DFT results

RuAl (ruthenium aluminide) in Pm3̄m, freestanding 1.05 nm thick membrane with (110) surface orientation, made, 5 layers of atoms, upper face decorated with ordered hydrogen adatoms at an areal density of 7.9 nm⁻² | RPBE on rescaled r²SCAN geometries (remark: functionals differ widely on its moments) | density of states at the Fermi level (per atom of the conductor) 0.881 states/(eV atom)
NiSi in Pnma, free-standing 0.84 nm thick (001) film, 12 atomic layers, both faces Si-terminated and cut 0.59 Å above the next Ni layer, with 5.9 F atoms/nm² adsorbed in an ordered layer on the top face | RPBE on rescaled r²SCAN geometries | density of states at the Fermi level (per atom of the conductor) 0.470 states/(eV atom)